Calculated properties

Compound & Space group & measured & Theory & Result \\
\hline
tetragonal HfLu₂O₄Br₂ & I4/mmm, #139 & - & GGA-PBE & calculated minimum direct band gap 4.21 eV \\
CaCr2O4 & P2/c & CaCr2O4 (phase not stated): density 4.8 g/cm³ (pycnometry) & r²SCAN+U & mass density 4.22 g/cm3 \\
hexagonal Li₃B₂C₆ & P6/mmm, #191 & - & GGA-PBE & atomic volume 7.8 Å³ per atom \\
orthorhombic IrCo₂GdB₂ & Cmmm, #65 & - & r²SCAN & atomic volume 11.7 Å³ per atom \\